Task: estimate the HSEsol result for TaNbMo6 in P4/mmm.
Answer: near-Fermi-level density of states (DOS, window half-width ≈ 0.4 eV) 0.407 states/eV per atom

Q: What does LDA give for the point defect Au_Cu in ordered CuGa0.5Al1.5 in P-4m2, no. 115 (1 in 8)?
A: The near-Fermi-level density of states (DOS, window half-width ≈ 0.4 eV) is 0.290 states/eV per atom.

Task: estimate the AM05 result for Cr substituting for Sn in A15 V3Sn in Pm-3n (1 in 8).
Answer: near-Fermi-level density of states (DOS, window half-width ≈ 0.4 eV) 1.269 states/eV per atom

Task: estimate the HSE06 result for TaRh in Pmma, no. 51.
Answer: near-Fermi-level density of states (DOS, window half-width ≈ 0.4 eV) 0.644 states/eV per atom

Task: estimate the BEEF-vdW result for the point defect Co_Ni (4-fold site) in Sr2IrNi3Sn4 in P-4m2, no. 115 (1 in 12).
Answer: near-Fermi-level density of states (DOS, window half-width ≈ 0.4 eV) 0.609 states/eV per atom

Q: What does HSE06 give for a neutral Bi-on-Ca antisite (site 2 of 2) in Ca2SnBiO6 in R3 (30-atom cell)?
A: The near-Fermi-level density of states (DOS, window half-width ≈ 0.4 eV) is 0.026 states/eV per atom.

Q: What does LDA give for the point defect V_In^{×} (site 2 of 2) in ordered In0.625Ga0.375Te in I4/mmm, no. 139 (32-atom cell)?
A: The near-Fermi-level density of states (DOS, window half-width ≈ 0.4 eV) is 0.399 states/eV per atom.

Task: estimate the r2SCAN+rVV10 result for TaSeS in Pm, no. 6 (remark: doubtful: the cells may differ in a second way, such as a distortion that only some of them made, so their differences needn't come from the stated change).
Answer: near-Fermi-level density of states (DOS, window half-width ≈ 0.4 eV) 0.494 states/eV per atom

Q: What does HSE06 give for the point defect Ba_Sr in SrRhAs in P63/mmc, no. 194 (1 in 8)?
A: The near-Fermi-level density of states (DOS, window half-width ≈ 0.4 eV) is 0.682 states/eV per atom.

Task: estimate the r²SCAN result for Mo3PtSe2S2Te4 in Cm, no. 8.
Answer: near-Fermi-level density of states (DOS, window half-width ≈ 0.4 eV) 0.317 states/eV per atom and energy relative to the composition-weighted average of Mo3PtS4Te4 and Mo3PtSe4Te4 in their R3m forms 5.515 meV/atom

Task: estimate the PBEsol result for Au3Cu in Pmmn.
Answer: near-Fermi-level density of states (DOS, window half-width ≈ 0.4 eV) 0.296 states/eV per atom

Q: What does r2SCAN+D3(BJ)-ATM give for Sc4As3Se in Cmmm, no. 65?
A: The near-Fermi-level density of states (DOS, window half-width ≈ 0.4 eV) is 0.263 states/eV per atom.